DFT results

Crystal & Case & Functional & Remark & Result \\
\hline
bare Si(001)-2×1 surface & reaction Si4H10(g) → Si2H5* + Si2H5* (dissociative adsorption; the two halves go to facing atoms of two dimer rows) at whichever two nearby dimer atoms give the lowest path (bare Si and bare Si), 2.36 nm² surface cell & r2SCAN+rVV10 & a state with two lone dangling bonds may have a lower, spin-polarized form & ΔZPE of reaction (separated reactants → product) 0.03 eV \\
ZnF2(110) & ligand transfer F* + HBr → Br* + HF, which hands Br to a top Zn atom (originally bonded to 5 F), 1.65 nm² cell & r2SCAN+rVV10 & - & ZPE(separated products) − ZPE(separated reactants) 0.05 eV \\
hydrogen-covered germanium (111) surface & reaction SiH3(g) + H* → SiH4(g) (abstraction by a radical) at a surface Ge atom, 1.25 nm² surface cell & r2SCAN+rVV10 & - & ZPE contribution to the overall reaction energy, with reactants and products both at infinite separation 0.07 eV \\
fluorinated alpha-Al2O3(0001), 15.3 F/nm² & ligand transfer F* + Ga(CH3)3 → CH3* + GaF(CH3)2, which hands CH3 to a top Al atom (originally bonded to 3 O and 3 F), 1.37 nm² surface cell & r2SCAN+rVV10 & other bonds change too & ZPE(separated products) − ZPE(separated reactants) 0.03 eV \\
RuAl(110) surface carrying 9.0 F atoms per nm² on its terrace & etch step *AlF2 + *F → AlF3(g) (the Al is an adatom, and takes F from the terrace), 1.00 nm² surface cell & r2SCAN+rVV10 & its electronic state is in doubt; other bonds change too; r2SCAN+rVV10's magnetism here may be an artefact & ΔZPE for the step to the separated products -0.02 eV \\
W(110) with 3.5×10¹⁴ F/cm² on its terrace & etch step *WO2F + *F → WO2F2(g) (the W is an adatom, and takes F from the terrace), 1.13 nm² surface cell & r2SCAN+rVV10 & other bonds change too & ΔZPE for the step to the separated products -0.01 eV \\
OH-terminated α-cristobalite SiO2(101), 4.9 single SiOH/nm² & reaction O-Hf(NEtMe)3* + OH → O-Hf(NEtMe)2(NMeCHMe)* + H2O (hydrogen abstraction by a radical; following O-H* + Hf(NEtMe)4 → O-Hf(NEtMe)3* + HNEtMe; the grafted Hf is bonded to one O and one OH of the surface), 1.63 nm² surface cell & r2SCAN+rVV10 & - & ZPE contribution to the overall reaction energy, with reactants and products both at infinite separation -0.01 eV \\
(100)-(2×1) Si0.5Ge0.5 with one F on each dimer atom & etch step (*Si)2GeF2 + F2(g) → (*Si)GeF3 + *SiF (F2 breaking the Ge-Si back bond; once the site has reacted with 1 F2), reactant-state bonds at one Ge centre: r(Ge–F) = 1.72/1.77 Å, r(Ge–Si) = 2.39/2.40 Å, cell area = 1.22 nm² & r2SCAN+rVV10 & one random arrangement of the alloy & ΔZPE of reaction (separated reactants → product) 0.07 eV \\
surface-fluorinated β-Ga2O3(010), 11.6 F nm⁻² & ligand transfer F* + Al(CH3)3 → CH3* + AlF(CH3)2, which hands CH3 to a top Ga atom (originally bonded to 3 F and 2 O), 1.37 nm² surface cell & r2SCAN+rVV10 & the surface is metastable, as it has a lower form & ZPE(separated products) − ZPE(separated reactants) 0.06 eV \\
otherwise bare Si(001)-(2×1) with one As atom immediately beneath the site & reaction Cl* + H* → HCl(g) (recombinative desorption) at neighbouring atoms of two dimers in one row (Si-Cl and Si-H), 2.36 nm² surface cell & r2SCAN+rVV10 & - & zero-point vibrational contribution to the energy of reaction to the separated products -0.08 eV \\
hydrogenated amorphous silicon carbonitride (SiCN:H) with 21% H (modelled as Si46N32C26H28) & reaction Si-N + HF → Si-F + H-N of one molecule with one Si-N bond, at one 1.79 Å bond picked as typical, with the attacked Si bonded to 3 N and 1 C, and the leaving N to 3 Si at angles of 116° and 120° to the bond & r2SCAN+rVV10 & the glass is a bond-switching model; this glass's gap and easiest reactions may be those of defects; the attacked bond doesn't fully break & ΔE_ZPE for the reaction (starting from the free gas and the empty glass) 0.13 eV \\
clean GaN(0001) 2x2, Ga adatom model & reaction Al(CH3)3(g) → Al(CH3)2* + CH3* (dissociative adsorption; Al(CH3)2 goes to the Ga rest atom and CH3 to the Ga adatom) at an adatom and the nearest rest atom (bare Ga and bare Ga), 1.05 nm² surface cell & r2SCAN+rVV10 & - & ΔZPE of reaction (separated reactants → product) 0.01 eV \\
Ir(111) with 5.9×10¹⁴ Cl/cm² on its terrace & etch step *IrCl2 + *Cl → IrCl3(g) (the Ir is an adatom, and takes Cl from the terrace), 1.02 nm² surface cell & r2SCAN+rVV10 & the open-shell product is less sure & ΔZPE for the step to the separated products -0.03 eV \\
SrF2(111) slab & ligand transfer F* + Al(CH3)3 → CH3* + AlF(CH3)2, which hands CH3 to a top Sr atom (originally bonded to 7 F), 1.29 nm² surface cell & r2SCAN+rVV10 & the ligand ends on another atom & ZPE(separated products) − ZPE(separated reactants) -0.03 eV \\
Re(0001) with 1.0×10¹⁴ F/cm² on its terrace & etch step *ReF + *F → ReF2(g) (the Re is an adatom, and takes F from the terrace), 1.05 nm² surface cell & r2SCAN+rVV10 & the open-shell product is less sure & ΔZPE for the step to the separated products -0.03 eV \\
Ti(0001) with 0.8×10¹⁴ F/cm² on its terrace & etch step *Ti + *F → TiF(g) (the Ti is an adatom, and takes F from the terrace), 1.19 nm² surface cell & r2SCAN+rVV10 & r2SCAN+rVV10's magnetism here may be an artefact; the open-shell product is less sure & ΔZPE for the step to the separated products -0.04 eV \\